First-principles data

According to RPBE, Co4Mn2Y3 (1 0 3) (space group I41/amd, no. 141) has an E_ad of N using RPBE of -1.59 eV.

At the RPBE level, the (100) surface of YNi4In (space group F-43m) shows an E_ad of N using RPBE of -0.11 eV.